zirconium gallium selenide Zr3GaSe in Cmcm, #63; r2SCAN; density: 6.622 g/cm3; mean NN distance: 2.647 Å; unit-cell parameter a: 3.548 Å; cell parameter along the b axis: 12.66 Å; lattice parameter c: 9.430 Å; mean interatomic distance between gallium and its 10 nearest neighbouring atoms: 3.022 Å